Computed values

gas-phase fragmentation of the PBr₃⁻ anion to PBr₂⁻ and atomic bromine / ωB97M-V//ωB97X-D3(BJ) (remark: not checked against measurements) / E_diss at 0 K 2.30 eV
reaction SnOI⁺(g, rearranged) → SnO(g) + I⁺(g) / ωB97M-V//ωB97X-D3(BJ) (remark: not checked against measurements) / E_diss at 0 K 3.49 eV